Computed values

Sr2Pt4Ga3Sn (space group P-4m2, No. 115), Sn-site Cd (CdSn), on 1 of 4 sublattice sites | DFT-LDA | N(E) within ~0.4 eV of EF: 0.482 states/eV per atom
Ti2Rh (space group I4/mmm, No. 139) | LAK | N(E) within ~0.4 eV of EF: 0.559 states/eV per atom